First-principles data

r²SCAN gives In4PtRhY2 [#38] an In 5s orbital occupancy per atom of 1.1, a band center ε_5s − EF of occupied In states of -6.11 eV, an In 5p orbital occupancy per atom of 2.2 and a band center ε_5p − EF of occupied In states of -2.96 eV.
r²SCAN gives Ni4Sb [#74] a Ni 3d orbital occupancy per atom of 8.9, a band center ε_3d − EF of occupied Ni states of -2.05 eV, a Sb 5s orbital occupancy per atom of 1.6, a band center ε_5s − EF of occupied Sb states of -11.02 eV, a Sb 5p orbital occupancy per atom of 3.6 and a band center ε_5p − EF of occupied Sb states of -5.34 eV.
r2SCAN+rVV10 gives C20H8CoN6S8 [P-1] a H 1s orbital occupancy per atom of 0.7, a band center ε_1s − E_VBM of occupied H states of -6.44 eV, a S 3p orbital occupancy per atom of 3.7 and a band center ε_3p − E_VBM of occupied S states of -4.12 eV.
r2SCAN+U gives yttrium nickelate [#167] an Y 4d orbital occupancy per atom of 1.1, a band center ε_4d − EF of occupied Y states of -3.65 eV, a Ni 3d orbital occupancy per atom of 8.0, a band center ε_3d − EF of occupied Ni states of -3.88 eV, an O 2p orbital occupancy per atom of 5.0 and a band center ε_2p − EF of occupied O states of -3.33 eV.
r2SCAN+rVV10 predicts that In(NH3)(NH2)F2 [P21/c] has a H 1s orbital occupancy per atom of 0.4, a band center ε_1s − E_VBM of occupied H states of -5.62 eV, a F 2p orbital occupancy per atom of 5.6 and a band center ε_2p − E_VBM of occupied F states of -2.44 eV.
r²SCAN predicts that LaPd2Si2 [#129] has a Si 3p orbital occupancy per atom of 2.8 and a band center ε_3p − EF of occupied Si states of -3.25 eV.
r²SCAN gives In7Ir2Y [#139] an Y 4d orbital occupancy per atom of 2.3, a band center ε_4d − EF of occupied Y states of -2.24 eV, an Ir 5d orbital occupancy per atom of 8.2, a band center ε_5d − EF of occupied Ir states of -2.35 eV, an In 5s orbital occupancy per atom of 1.1 and a band center ε_5s − EF of occupied In states of -5.76 eV.
r2SCAN+rVV10 predicts that As4Cd2Sn [#62] has a Cd 4d orbital occupancy per atom of 10, a band center ε_4d − E_VBM of occupied Cd states of -8.94 eV, a Sn 5s orbital occupancy per atom of 1.3, a band center ε_5s − E_VBM of occupied Sn states of -8.07 eV, a Sn 5p orbital occupancy per atom of 2.3 and an As 4s orbital occupancy per atom of 1.7.
r2SCAN+rVV10 gives Ag2CeCs2S4 [#12] a Cs 5p orbital occupancy per atom of 6.0, a band center ε_5p − E_VBM of occupied Cs states of -8.48 eV, an Ag 4d orbital occupancy per atom of 9.8, a band center ε_4d − E_VBM of occupied Ag states of -3.61 eV, a Ce 5d orbital occupancy per atom of 2.1 and a Ce 4f orbital occupancy per atom of 1.0.
r²SCAN gives MgZr3Zn2 [P4/mmm] a Zr 4d orbital occupancy per atom of 3.5, a band center ε_4d − EF of occupied Zr states of -1.53 eV, a Zn 3d orbital occupancy per atom of 9.9 and a band center ε_3d − EF of occupied Zn states of -7.27 eV.
r²SCAN predicts that Ga3Ge2PtSc3 [#189] has a Ga 4p orbital occupancy per atom of 2.3, a band center ε_4p − EF of occupied Ga states of -4.49 eV, a Ge 4s orbital occupancy per atom of 1.3, a band center ε_4s − EF of occupied Ge states of -9.63 eV, a Ge 4p orbital occupancy per atom of 3.1 and a band center ε_4p − EF of occupied Ge states of -3.74 eV.
r²SCAN predicts that zirconium phosphate sulfate [#7] has an O 2p orbital occupancy per atom of 4.9 and a band center ε_2p − E_VBM of occupied O states of -2.80 eV.
r2SCAN+rVV10 gives C4H8Cl2CuN2O4 [#15] a C 2p orbital occupancy per atom of 2.5, a band center ε_2p − E_VBM of occupied C states of -5.72 eV, an O 2p orbital occupancy per atom of 4.8, a band center ε_2p − E_VBM of occupied O states of -4.42 eV, a Cl 3p orbital occupancy per atom of 5.6 and a band center ε_3p − E_VBM of occupied Cl states of -1.55 eV.
r2SCAN+rVV10 gives O5STe [#2] a Te 5s orbital occupancy per atom of 1.5, a band center ε_5s − E_VBM of occupied Te states of -8.29 eV, a Te 5p orbital occupancy per atom of 1.8, a band center ε_5p − E_VBM of occupied Te states of -5.22 eV, a S 3p orbital occupancy per atom of 1.2 and a band center ε_3p − E_VBM of occupied S states of -6.04 eV.
r²SCAN predicts that O8S2SnTl [#148] has a Sn 5p orbital occupancy per atom of 0.9, a band center ε_5p − E_VBM of occupied Sn states of -7.80 eV, a S 3p orbital occupancy per atom of 1.2, a band center ε_3p − E_VBM of occupied S states of -8.31 eV, an O 2p orbital occupancy per atom of 4.8 and a band center ε_2p − E_VBM of occupied O states of -5.10 eV.
r²SCAN predicts that AuLa12Ni6 [#204] has a La 5d orbital occupancy per atom of 2.3, a band center ε_5d − EF of occupied La states of -1.60 eV, a La 4f orbital occupancy per atom of 0.2, a band center ε_4f − EF of occupied La states of -1.46 eV, a Ni 3d orbital occupancy per atom of 8.8 and a band center ε_3d − EF of occupied Ni states of -2.13 eV.
r²SCAN predicts that Ga3Zn2Zr [#65] has a Zr 4d orbital occupancy per atom of 3.5, a band center ε_4d − EF of occupied Zr states of -2.42 eV, a Zn 3d orbital occupancy per atom of 9.9, a band center ε_3d − EF of occupied Zn states of -7.93 eV, a Ga 4s orbital occupancy per atom of 1.2 and a band center ε_4s − EF of occupied Ga states of -6.76 eV.
r²SCAN gives Ti8In [I4/mmm] a Ti 3d orbital occupancy per atom of 2.9, a band center ε_3d − EF of occupied Ti states of -1.16 eV, an In 5s orbital occupancy per atom of 1.2, a band center ε_5s − EF of occupied In states of -6.28 eV, an In 5p orbital occupancy per atom of 2.9 and a band center ε_5p − EF of occupied In states of -2.43 eV.
r²SCAN predicts that AuBi6O12 [#148] has an O 2p orbital occupancy per atom of 5.0 and a band center ε_2p − EF of occupied O states of -2.71 eV.
r²SCAN gives AuPd3Sb [#15] a Sb 5p orbital occupancy per atom of 3.2 and a band center ε_5p − EF of occupied Sb states of -4.45 eV.
r²SCAN gives CaPtAuIn2 [P4/nmm] an In 5p orbital occupancy per atom of 2.4 and a band center ε_5p − EF of occupied In states of -3.11 eV.
r²SCAN gives As2Co2Cs [#139] a Cs 5p orbital occupancy per atom of 5.9, a band center ε_5p − EF of occupied Cs states of -10.08 eV, a Co 3d orbital occupancy per atom of 8.0, a band center ε_3d − EF of occupied Co states of -2.19 eV, an As 4s orbital occupancy per atom of 1.7 and a band center ε_4s − EF of occupied As states of -11.78 eV.
r²SCAN gives La4Pt2Rh [#12] a La 5d orbital occupancy per atom of 2.0, a band center ε_5d − EF of occupied La states of -2.23 eV, a La 4f orbital occupancy per atom of 0.2, a band center ε_4f − EF of occupied La states of -2.39 eV, a Rh 4d orbital occupancy per atom of 8.4 and a band center ε_4d − EF of occupied Rh states of -2.36 eV.
r²SCAN predicts that In2Ni8P [#123] has a P 3p orbital occupancy per atom of 3.8 and a band center ε_3p − EF of occupied P states of -5.57 eV.